Computed values

compound, system, theory, d(Ta–O) for the bond broken by the reaction [Å], Ta-O Mayer bond order (bond broken by the reaction), interatomic distance for the H–H bond that undergoes cleavage [Å], Mayer bond order of the H-H bond cleaved in the reaction, tantalum–hydrogen distance for the bond that the reaction forms [Å], Ta-H Mayer bond order (bond formed by the reaction)
complex between the products TaH4(CH3O) and CH3OH of the gas-phase TaH3(CH3O)2 + H2 protolysis, multiplicity = 1, ωB97X-D3(BJ), 2.24, 0.36, 2.21, 0.00, 1.82, 0.94